{"formula": "HfRuGe", "sg": "P-62m", "xc": "r²SCAN", "permittivity at 633 nm (ε1)": 12, "permittivity at 633 nm (ε2)": 21}
{"formula": "YRuGe2 (yttrium ruthenium germanide)", "sg": "Immm", "xc": "r²SCAN", "permittivity at 633 nm (ε1)": 1.6, "permittivity at 633 nm (ε2)": 14}
{"formula": "Sr3Nb2O7 (strontium niobium oxide)", "sg": "I4/mmm", "xc": "r²SCAN", "permittivity at 633 nm (ε1)": -0.10, "permittivity at 633 nm (ε2)": 0.45}
{"formula": "CaRuN3 (calcium ruthenium nitride)", "sg": "P2/m", "xc": "r²SCAN", "permittivity at 633 nm (ε1)": -3.4, "permittivity at 633 nm (ε2)": 19}
{"formula": "Sr2Pt3GaGe4 (strontium platinum gallium germanide)", "sg": "P-4m2", "xc": "r²SCAN", "permittivity at 633 nm (ε1)": -4.4, "permittivity at 633 nm (ε2)": 17}
{"formula": "Ir3La8Te4S", "sg": "R-3m", "xc": "r²SCAN+rVV10", "permittivity at 633 nm (ε1)": 11, "permittivity at 633 nm (ε2)": 4.1}
{"formula": "intermetallic Zr2NbPt", "sg": "Ama2", "xc": "r²SCAN", "permittivity at 633 nm (ε1)": -13, "permittivity at 633 nm (ε2)": 31}
{"formula": "Cu3Au2Zn8", "sg": "Cmmm", "xc": "r²SCAN", "permittivity at 633 nm (ε1)": -23, "permittivity at 633 nm (ε2)": 11}